At the ωB97M-V/SMD//B3LYP-D4 level, the aqueous cleavage of the Ti-N bond of Ti(OOH)(OH)2-NHTi(OH)3 (a cluster model of titanium nitride in peroxide) by acid hydrolysis with H3O⁺ (with 3 extra water molecules treated explicitly, 1 mol L⁻¹ etchant, via hydrolysis) (remark: this method missed its lab check; the change with temperature is unreliable; the metal has fewer neighbors than in many solids, so may react far more easily than its film; the metal may hold too few waters; ωB97M-V's barriers on metals are below measured ones; forms with a further bridge, which can be much lower, were left out) shows a ΔG‡(80 °C, largest rise from reactants or any earlier minimum) of 38.8 kJ/mol, a decadic logarithm of the Eyring–Polanyi rate per bond in s⁻¹ at 80 °C with etchant at 1 mol dm⁻³ of 7.1, a ΔG‡(160 °C, largest rise from reactants or any earlier minimum) of 51.3 kJ/mol and a decadic logarithm of the Eyring–Polanyi rate per bond in s⁻¹ at 160 °C with etchant at 1 mol dm⁻³ of 6.8.

At the r2SCAN with half a core hole level, an O atom (neighbours In at 2.02 Å (which has 4 O), In at 2.06 Å (5 O), In at 2.23 Å (6 O)) in amorphous In-Ga-Zn-O (In:Ga:Zn = 4:1:1) (quenched, defect-free, sample ID 1, 1 eV broadening applied, energy calibrant: measured ZnO peak) (remark: not checked against measurements; a learned potential made the glass) shows an O K-edge XAS peak cross-section (1st of 3 peaks) of 0.84 Mb, an O K-edge XANES peak height (absolute cross section, 2nd of 3 peaks) of 0.91 Mb and an absolute height of the 3rd of 3 oxygen K-edge absorption peaks of 0.45 Mb.

According to DFT (r2SCAN), Ge (Fd-3m) doped with 1.56 at.% substitutional Te (6.8×10²⁰ cm⁻³) (periodic array of neutral dopants, at the undoped r2SCAN lattice, conduction band edge taken at L) (remark: the same calculation in HSE06 missed its lab check) has a change in the electron optical mass on including SOC (rigid bands of the undoped host filled with as many electrons) of 0.0 %.

According to transition-state theory on r2SCAN+rVV10, the reaction [C4H11N]* + MoO2Cl2 → [C4H11N]·MoO2Cl2 at a full inhibitor layer of butylamine (bound by BuNH2 → C4H11N*; 1.7 per nm²) on amorphous Si₃N₄ film surface with NH₂ and NH site densities of 4.3 and 4.3 nm⁻², respectively (1.16 nm² supercell, gas pressure 10 Pa) (remark: not checked against measurements; an unconfirmed saddle; its edge-sharing tetrahedra may be unusually reactive; one patch of a glass that a learned potential made; the slab has a lower form; with estimated vibrations) has an Ea(from adsorbed state, 400 °C) in the Arrhenius rate law of 0.81 eV, a log10(A / s⁻¹) for the reaction from the adsorbed state at 400 °C of 13.2, a log10 of the forward rate constant from the adsorbed state (s⁻¹) at 400 °C of 7.1, a base-10 logarithm of the reverse rate coefficient in s⁻¹ at 400 °C of 9.2 and a log10 of the reactive sticking probability at 400 °C of 0.0.